DFT results

DD-r2SCANH with spin-orbit coupling predicts that silver metatitanate (Ag$_2$TiO$_3$) (No. 15) has a bandgap difference (lowest direct − fundamental, DD-r2SCANH) of 0.07 eV.
DD-r2SCANH with spin-orbit coupling gives Ag3Ge5P6 (I-43m) a bandgap difference (lowest direct − fundamental, DD-r2SCANH) of 0.05 eV.
DD-r2SCANH predicts that Sm$_2$O$_2$Te (No. 139) (remark: 4f levels left out) has a bandgap difference (lowest direct − fundamental, DD-r2SCANH) of 0.92 eV.
DD-r2SCANH with spin-orbit coupling gives Sc2GeTe4 (C2/m) a bandgap difference (lowest direct − fundamental, DD-r2SCANH) of 0.06 eV.
DD-r2SCANH with spin-orbit coupling gives Ca$_2$HgZnSe$_4$ (No. 121) a bandgap difference (lowest direct − fundamental, DD-r2SCANH) of 0.10 eV.
DD-r2SCANH gives Th2S3-type titanium sesquioxide a bandgap difference (lowest direct − fundamental, DD-r2SCANH) of 0.10 eV.
DD-r2SCANH with spin-orbit coupling gives Pb3CdNb2O9 (Cm) a bandgap difference (lowest direct − fundamental, DD-r2SCANH) of 0.02 eV.
DD-r2SCANH with spin-orbit coupling predicts that LaCO (C2/m) has a bandgap difference (lowest direct − fundamental, DD-r2SCANH) of 0.00 eV.